{"formula": "α-cristobalite SiO2(101) with 4.9 single silanols per nm²", "case": "band of the Hf-Cl stretch of Cl bonded to Hf (the higher in wavenumber of 2 such; one mode per cell) at the reacting site after the step Ge-O-H* + HfCl4 → Ge-O-HfCl3* + HCl (earlier: GeCl4 binds at O-H and loses Cl as HCl, then H2O replaces the grafted group's Cl with OH, releasing HCl (three times)), 1.6 nm² cell", "xc": "PBEsol", "remark": "such values missed their lab check in r2SCAN+rVV10; the product may have lower forms; less sure, as it couples to atoms that were held", "harmonic vibrational frequency [1/cm]": 393}
{"formula": "HfZrO4", "sg": "Pc", "case": "Y on Zr's site next to a vacancy of O, polar orthorhombic phase, Hf and Zr in alternate (001) planes, charge 0, spin 1/2, on the O site with 1 Hf and 2 Zr at a mean 2.11 Å, about C1 symmetry, nucleus: O with 2 Zr at 2.10 to 2.36 Å and 2 Hf at 2.17 to 2.20 Å, 2.2 Å from the atom with the most spin", "xc": "PBEsol on HSE06 geometries", "remark": "the sign means little, as η is near 1", "electric quadrupole interaction constant eQV_zz/h of O-17 [MHz]": -0.86}
{"formula": "the reaction CHCHCCH(O)CH2CH2CC* → CCHCCH(O)CH2CH2CC* + H* on Ir(100)", "xc": "harmonic transition-state theory on optB88-vdW//rev-vdW-DF2", "remark": "the same calculation in rev-vdW-DF2 missed its lab check on barriers", "log10(k_f/s⁻¹) at 200 °C": 2.8, "log10(k_f/s⁻¹) at 300 °C": 4.6, "log10(k_f/s⁻¹) at 400 °C": 5.9, "log₁₀(k_−1/s⁻¹), reverse step, per site with θ = 1 for each reacting adsorbate, T = 300 °C": 6.7}
{"formula": "sphalerite-type ZnO with Na and Al occupying 4.17% and 4.17% of the cation sublattice, respectively", "case": "unstressed, disorder represented by a single Zn44Na2Al2O48 quasirandom cell", "xc": "LDA", "remark": "not checked against measurements", "energy above the wurtzite phase [meV per formula unit]": 23.1}
{"formula": "layer of atomically adsorbed F on the CoSi2(110) face terminated by both Co and Si", "case": "fluorine coverage 9.9 nm⁻²", "xc": "rev-vdW-DF2", "remark": "this method missed its lab check on pure metals; the layer reconstructs the surface, and other reconstructions may be lower; metastable, as a structure with a displaced host atom lies lower", "reaction energy per F atom for HF(g) → F* + ½ H2(g), negative if exothermic [eV]": -1.04}
{"formula": "wurtzite GaN", "sg": "P63mc", "case": "Ca on Ga's site next to S on N's site, in its lowest form at each charge", "xc": "HSE06", "remark": "not checked against measurements", "relaxation volume ΔV_rel of the 0 charge state [Å³]": 22.3, "slope of the defect formation energy versus biaxial strain in the (001) plane (tensile positive) for charge state 0 [meV/%]": -530, "strain derivative of the defect formation energy under uniaxial tension along [100], charge state 0 [meV/%]": -180}
{"formula": "Si", "case": "substitutional platinum complexed with substitutional tin, charge-state-specific ground-state geometry", "xc": "HSE06", "remark": "the spin is unsure; a charge isn't stable at this strain", "ε(0/-1) − E_VBM at -2% (001) biaxial strain, lowest-energy orientation [eV]": 1.006}
{"formula": "monoclinic (P21/c) Hf0.5Zr0.5O2 with Pr on 12.5% of the cation sites and compensating vacancies on 3.12% of the O sites", "case": "stress-free, one quasi-random Hf14Zr14Pr4O62 cell", "xc": "r2SCAN+rVV10", "remark": "not checked against measurements", "smallest of the three pseudocubic lattice parameters [angstrom]": 5.181, "intermediate edge length of the pseudocubic cell [angstrom]": 5.249, "maximum pseudocubic lattice parameter [angstrom]": 5.326}
{"formula": "Al2O3 on (0001)-oriented Al0.25Ga0.75N", "case": "Al atom (bonded to 4 O at 1.77 to 1.88 Å; 2.0 Å from the defect's centre; 2.8 Å into the amorphous Al2O3 from the interface at the Ga face (0001) of Al0.25Ga0.75N) at an O vacancy (charge +1; spin moment 1 μB; 3.0 Å into the amorphous Al2O3 from the interface at the Ga face (0001) of Al0.25Ga0.75N) in a stack", "xc": "PBEsol ΔSCF on HSE06 geometries", "remark": "atoms' shifts narrowly missed their lab check; one small model of the interface; the glass has partly ordered; the mean of any spin-split line; the frozen core made Al's shifts 12% off in test molecules", "change in the same atom's Al 2p binding energy on introducing the defect [eV]": 0.18}
{"formula": "4H-SiC", "sg": "P63mc", "case": "vanadium (V, which isn't a vacancy) on Si's site, 4H polytype, charge 0, spin 1/2, on the quasi-cubic site of Si, about Cs symmetry, nucleus: Si with 4 C at 1.87 to 1.89 Å, 3.09 Å from the atom with the most spin, mean of 2 alike, the lower in isotropic coupling's size of 2 such", "xc": "DD-PBE0 on HSE06 geometries", "remark": "the isotropic part lacks core polarization", "²⁹Si isotropic hyperfine coupling constant [MHz]": -1.66, "axial spin-dipolar term b of the ²⁹Si A-tensor (A∥ = a_iso + 2b) [MHz]": -0.38}
{"formula": "α-Al2O3", "sg": "R-3c", "case": "Cl on O's site next to Zr on Al's site, charge +1, spin 1/2, about C1 symmetry, nucleus: Al with 5 O at 1.77 to 2.03 Å and 1 Cl at 2.13 Å, 4.09 Å from the atom with the most spin", "xc": "r2SCAN on HSE06 geometries", "net unpaired spin inside the atomic Voronoi polyhedron [electrons]": 0.012}
{"formula": "clean Al(111) single-crystal surface", "case": "ordered monolayer of the thiol C12H23F3S (R-SH → RS* + ½ H2, R = 12,12,12-trifluorododecyl), 4.84 × 10¹⁴ molecules/cm², 1 per cell", "xc": "rev-vdW-DF2", "remark": "this kind of calculation missed its lab check; such changes were mostly too negative; a thicker slab binds a little more weakly", "change in work function after coating (Δφ) [eV]": 0.61}
{"formula": "glassy In2O3", "case": "In atom (bonded to 6 O at 2.07 to 2.57 Å), pristine, quenched model 6", "xc": "HSE06 on r2SCAN geometries", "remark": "such values missed their lab check, which had only other elements; a learned potential made the glass", "¹¹⁵In quadrupolar coupling constant C_Q [MHz]": -178}
{"formula": "polar Pca2_1 Hf0.5Zr0.5O2(001) slab between two CoAl(110) electrodes held at the same potential", "case": "8 cation planes thick, ordered alloy, CsCl-type CoAl strained to fit the film, abrupt single-domain model, polarization counted from cubic fluorite, polarized from bottom to top, with one O vacancy in the outermost layer at the bottom interface, one per 79 Å², neutral cell, planes counted from the interface that the polarization points away from", "xc": "r2SCAN+rVV10", "remark": "not checked against measurements; the electrode is strained by up to 6.9%", "band shift due to the defect at cation plane 1, relative to E_F [eV]": 0.15, "band shift due to the defect at cation plane 2, relative to E_F [eV]": 0.10, "band shift due to the defect at cation plane 3, relative to E_F [eV]": 0.10, "band shift due to the defect at cation plane 4, relative to E_F [eV]": 0.08, "band shift due to the defect at cation plane 5, relative to E_F [eV]": 0.06, "band shift due to the defect at cation plane 6, relative to E_F [eV]": 0.04}
{"formula": "Ir migration along the hcp Ru (10-11)[1-210] symmetric tilt GB", "xc": "r2SCAN", "remark": "this method missed its lab check", "segregation energy relative to the most stable site in bulk Ru (negative = favourable) [eV]": 0.00}
{"formula": "monoclinic O2Zr", "case": "carbon dopant on an oxygen site complexed with a silicon dopant on a zirconium site, charge-state-specific ground-state geometry", "xc": "HSE06", "remark": "not checked against measurements", "relaxation volume of the defect with charge -2, electron chemical potential at the VBM [Å³]": 7.5, "trace of the relaxation volume tensor for q = -2, E_F at the CBM [Å³]": 8.6, "strain derivative of the defect formation energy, dE_f/dε, for biaxial tension in the (001) plane, q = -2, E_F at the VBM [meV/%]": -48, "dE^f/dε under [100] uniaxial tension, charge state -2, E_F = E_V [meV/%]": -97}
{"formula": "polar orthorhombic (Pca21) Hf0.75Zr0.25O2 with Sr on 3.12% of the cation sites and compensating vacancies on 1.56% of the O sites", "case": "stress-free, one quasi-random Hf23Zr8SrO63 cell, uniform polarization reversal with the polar and spacer layers swapping roles", "xc": "r2SCAN", "remark": "not checked against measurements; another path to the same state is lower", "switching barrier E_b [meV per formula unit]": 71.9}
{"formula": "clean Pt(111) single-crystal surface", "case": "ordered monolayer of the carboxylic acid C7HF5O2 (R-COOH → RCOO* + ½ H2, R = pentafluorophenyl)", "xc": "BEEF-vdW on rev-vdW-DF2 geometries", "remark": "not checked against measurements; a small difference, which magnifies errors", "incremental reaction energy per added molecule (3.00 → 3.75 nm⁻², negative if exothermic) [eV]": -1.5, "incremental reaction energy per added molecule (3.75 → 4.28 nm⁻², negative if exothermic) [eV]": 0.1}
{"formula": "Co on Co(0001) by thermal ALD, Co(Me-amd)2/O2", "case": "doses: 10 Pa for 2 s then 100 Pa for 10 s, with 5 s purges, Me-amd: N,N'-dimethylacetamidinate", "xc": "a mean-field microkinetic model on r2SCAN+rVV10//rev-vdW-DF2 (worse than guessing on published processes)", "remark": "this model missed its lab check; the growth of metal is probably false, as such processes give oxides; the model has no sink for the precursor's carbon, so any that stays limits growth; the precursor may be bound too weakly, as this method favours another spin; saturation is unsure, as dense layers rebuild the surface", "minimum temperature of the ALD window, scanned from 50 to 400 °C [°C]": 375}
{"formula": "CH3CH2OH* → CH2CH2OH* + H* on Rh(111) already carrying 9.9 × 10¹⁴ F adatoms/cm²", "case": "surface cell area 1.01 nm²", "xc": "harmonic transition-state theory on optB88-vdW//rev-vdW-DF2", "remark": "the same calculation in rev-vdW-DF2 missed its lab check on clean surfaces' barriers", "log10(k_f/s⁻¹) at 200 °C": 3.1, "log10(k_f/s⁻¹) at 300 °C": 4.6, "log10(k_f/s⁻¹) at 400 °C": 5.7, "log₁₀(k_−1/s⁻¹), reverse step, per site with θ = 1 for each reacting adsorbate, T = 300 °C": 10.2}
{"formula": "amorphous InZnO_x (In/Zn = 2/1)", "case": "In atom (bonded to 5 O; 3.02 Å from the defect) at interstitial H (charge -1; as H on metal; nearest metals Zn at 1.7 Å, In at 2.1 Å, In at 2.2 Å, In at 3.0 Å and In at 3.0 Å)", "xc": "r2SCAN", "remark": "such values missed their lab check, which had only other elements; a learned potential made the glass; usually not the lowest form at this charge", "¹¹⁵In quadrupolar coupling constant C_Q [MHz]": 110, "electric-field-gradient (EFG) asymmetry η": 0.66}
{"formula": "ZrSi2", "sg": "Cmcm", "case": "dissolved Re, rich limits set by the pure elements or spontaneous vacancies, ignoring other compounds", "xc": "r2SCAN", "remark": "this method missed its lab check; this route is in doubt", "equilibrium activation energy for diffusion by the Zr vacancy mechanism, relative to its most stable site (Zr-rich limit) [eV]": 9.36, "equilibrium activation energy for diffusion by the Zr vacancy mechanism, relative to its most stable site (Si-rich limit) [eV]": 6.19}
{"formula": "the reaction MoCp(CO)2(NO)* + O* → Mo(CO)2(NO)* + cyclo[CH(O)CHCHCHCH]* on Mo(321) precovered with 10.8 O per nm²", "case": "1.67 nm² cell", "xc": "harmonic transition-state theory on rev-vdW-DF2", "remark": "this method missed its lab check on clean surfaces' barriers; the surface itself rearranges; the layer rearranges into a higher form than its reference, and a lower one may exist; only an estimate, as no saddle converged; may be too fast, as any rise to the separated fragments isn't counted", "log10 of the forward rate constant in s⁻¹ at 200 °C, per site at unit coverages": -44.9, "log10 of the forward rate constant in s⁻¹ at 300 °C, per site at unit coverages": -34.6, "log10 of the forward rate constant in s⁻¹ at 400 °C, per site at unit coverages": -27.4}
{"formula": "OZn", "case": "arsenic dopant on an oxygen site, total magnetic moment 1 μB for q = +2 and 2 μB for q = +1, metastable configuration at q = +2", "xc": "DD-r2SCAN", "remark": "one charge is never the lowest (negative U); a lower electronic state was found; such values missed their lab check", "free-to-bound emission linewidth at 0 K (electron capture in charge state +2) [eV]": 0.37}
{"formula": "Sb at the Σ3 (111)[1-10] symmetric tilt grain boundary in fcc Cu", "case": "one solute atom per 0.66 nm²", "xc": "r2SCAN", "remark": "not checked against measurements", "E_seg^FS (substitutional site in bulk Cu → most stable site on either fracture surface, negative = bound) [eV]": -1.97}
{"formula": "amorphous oxide with a metal composition of In:Ga:Zn = 1:2:1", "case": "H atom (neighbours Ga at 1.58 Å (which has 4 O), Ga at 2.20 Å (4 O); nearest O at 2.39 and 2.66 Å) at an O vacancy with one H 3.5 Å away (charge -1; as H on metal; the missing O was bonded to 1 In and 2 Ga; the metals nearest to the vacant site are In at 1.5 Å, Ga at 1.7 Å, In at 2.6 Å, Ga at 2.9 Å and Ga at 3.2 Å)", "xc": "r2SCAN", "remark": "such values missed their lab check, which had only other elements; a learned potential made the glass; metals trap two of the electrons, and in HSE06 such forms are almost never as stable as charge +1", "²H NMR quadrupolar coupling parameter C_Q [MHz]": 0.078, "electric-field-gradient (EFG) asymmetry η": 0.05}
{"formula": "β-Si3N4(0001) with 6.0 Si-H and 6.0 NH per nm²", "case": "etch step (*N)2(*NH)SiH + H2O(g) → (*N)2(*NH)Si(OH) + H2(g) (H2O replacing H), 1.50 nm² cell", "xc": "rev-vdW-DF2//r2SCAN+rVV10", "remark": "not checked against measurements", "E_ads of the reactant (negative if bound) [eV]": -0.37, "E_rxn (non-interacting products minus non-interacting reactants) [eV]": -1.00, "reaction energy ΔE at the most favourable site found (isolated reactants to isolated products) [eV]": -1.12, "reaction energy before product desorption (relative to isolated reactants) [eV]": -1.06, "desorption energy E_des of the volatile product [eV]": 0.06}
{"formula": "the gas-phase dissociative ionization e⁻ + BMe2(tBu) → BMe(tBu)⁺ + CH3 + 2 e⁻", "xc": "B2GP-PLYP-D3(BJ)//ωB97X-D3(BJ)", "remark": "not checked against measurements", "reaction threshold energy from thermochemistry at 0 K [eV]": 10.04}
{"formula": "(V_O + N) near the interface of In0.5Ga0.5As(110) with overlying Al2O3", "case": "in a-Al2O3, 0.3 Å from In0.5Ga0.5As/Al2O3 interface 1 at the top In0.5Ga0.5As(110) surface", "xc": "HSE06", "remark": "one site in one model", "spin-only total magnetic moment of the supercell, charge state -1 [μB]": 0.00, "shortest interatomic distance from the N atom to a bonded neighbour, Al, charge state -1 [angstrom]": 1.763, "IAO partial charge on N (charge state -1) [e]": -1.08}
{"formula": "rutile SnO2", "sg": "P42/mnm", "case": "In on Sn's site next to N on O's site, charge +4, C1 symmetry, local vibrational mode: the 2nd highest of 4, mainly a stretch of O-N", "xc": "r2SCAN", "remark": "its lab check passed, but had no case like this", "harmonic frequency [1/cm]": 1155, "harmonic wavenumber after ¹⁴N → ¹⁵N isotopic substitution at the defect N atom [1/cm]": 1130, "harmonic LVM frequency with one ¹⁶O located 1.28 Å from the defect N replaced by ¹⁸O [1/cm]": 1136}
{"formula": "cubic Ta", "sg": "#229", "case": "substitutional iron", "xc": "r2SCAN", "partial charge on iron from Bader analysis [e]": -0.70, "local magnetic moment on Fe [μB]": 1.73, "relaxation volume ΔV_rel [Å³]": -7.0, "shortest Fe-Ta interatomic distance [angstrom]": 2.78}
{"formula": "cubic BN", "sg": "#216", "case": "carbon dopant on a boron site complexed with a boron vacancy, charge -1, spin 1/2, about Cs symmetry, nucleus: B with 4 N at 1.51 to 1.59 Å, 1.51 Å from the atom with the most spin", "xc": "r2SCAN on HSE06 geometries", "remark": "in a test radical the isotropic part was over 25% off the all-electron value", "isotropic ¹¹B hyperfine coupling constant [MHz]": -20.7, "¹¹B anisotropic hyperfine constant b (A∥ = a + 2b) [MHz]": 2.39}